First-principles data

CsScP2Se2S5 in C2 / r2SCAN+rVV10 / mean Bader charge (Cs) 0.85 e / mean Bader charge (Sc) 1.84 e / mean Bader charge (P) 1.30 e / mean Bader charge (Se) -0.57 e / mean Bader charge (S) -0.83 e
tetragonal KEuAg₂Te₄ in P4mm / r2SCAN+rVV10 / plasma frequency 3.87 eV / rms Fermi velocity 5.12 ×10⁵ m/s / resistivity times mean free path 31.1 ×10⁻¹⁶ Ω m² / lowest plasma frequency 0.17 eV / highest plasma frequency 4.73 eV / resistivity times mean free path along best axis 20.9 ×10⁻¹⁶ Ω m²
BaAg4Zn2 in I4/mmm / DFT-r2SCAN / electrons per atom (filled shells, Ba 5p) 6.0 / band centre from the Fermi level (filled shells, Ba 5p) -13.73 eV / electrons per atom (filled shells, Ag 4d) 9.9 / band centre from the Fermi level (filled shells, Ag 4d) -5.04 eV / electrons per atom (filled shells, Zn 3d) 10 / band centre from the Fermi level (filled shells, Zn 3d) -7.42 eV
PdGe4 in Ccce / DFT-r2SCAN / permittivity at 633 nm (ε1) -6.2 / permittivity at 633 nm (ε2) 36
rhombohedral Al₂P₂Se₆ in R3 / r2SCAN+rVV10 / mean Bader basin volume (Al) 5.7 Å³ / mean Bader basin volume (P) 17.0 Å³ / mean Bader basin volume (Se) 30.4 Å³
ABW-type LiZnPO₄·H₂O / r2SCAN shifted to the HSE06 gap / refractive index at long wavelengths 1.55 / electronic permittivity 2.40 / refractive index at 589 nm 1.56 / birefringence at long wavelengths 0.019 / birefringence at 589 nm 0.020 / Abbe number 75
cubic ZnCr₄Se₈ in F-43m / DFT-r2SCAN / magnetisation 0.42 T / spin polarisation at Fermi level 61 %
tetragonal Mg₄Pt₅Cu in P4/mmm / DFT-r2SCAN / mean Bader charge (Mg) 1.62 e / mean Bader charge (Pt) -1.38 e / mean Bader charge (Cu) 0.39 e
monoclinic MnTaS₄ in C2/m / r2SCAN + SOC / spin magnetisation 0.38 T
orthorhombic RbCu₂Br₂Cl in Cmcm / r2SCAN+rVV10 / electron mass (along a) 0.35 m_e / electron mass (along b) 0.36 m_e / electron mass (along c) 0.38 m_e
monoclinic RbKIn₂I₄ in P2/m / r2SCAN+rVV10 / quadrupole coupling size (K) 0.329 MHz / highest NQR line (K) 0.173 MHz
monoclinic Na₃AcBi₂Te₆ in C2/m / r2SCAN+rVV10 / formation energy -0.97 eV per atom
CaIr2Ga5 in Immm / DFT-r2SCAN / field gradient Vzz (Ca) 3.55 ×10²¹ V/m² / field gradient's asymmetry (Ca) 0.36 / quadrupole coupling size (Ca) 3.51 MHz / highest NQR line (Ca) 0.742 MHz
tetragonal SrIn₄ in I4/mmm / DFT-r2SCAN / mean Bader charge (Sr) 1.42 e / mean Bader charge (In) -0.36 e
Rb3Ac2USe6 in C2/m / r2SCAN+rVV10 / volume 34.8 Å³ per atom
monoclinic Ba₂Fe₃F₁₀ in P2₁/c / r2SCAN+U / log moment slope with log volume 0.03 / hydrostatic bulk modulus 65.4 GPa